{"formula": "GaAs(100)-(2×2), ending in As-S pairs", "case": "recoil ejection of S from the surface, outward kick perpendicular to the surface on the S atom (2 S-Ga plus 1 S-As surface bonds, 0.35 Å below the top atom), 1.28 nm² supercell at 0 K, one trajectory after 7.263 eV recoil", "xc": "r2SCAN molecular dynamics", "maximum restoring force on the S atom [eV/Å]": 3.26, "outward normal displacement of S at peak force [Å]": 1.42, "emission angle with respect to the normal at the moment the sulfur escapes the surface [°]": 46, "lateral translational energy of S upon detachment from the surface [eV]": 0.51, "kinetic energy in the slab upon escape of the sulfur atom [eV]": 0.64, "largest slab-atom displacement at the moment the ejected S comes clear [Å]": 0.47}